Simulation summary

[WC] MgIn2 (Cm), (010) surface, 6.7 Å film: WF = 3.68 eV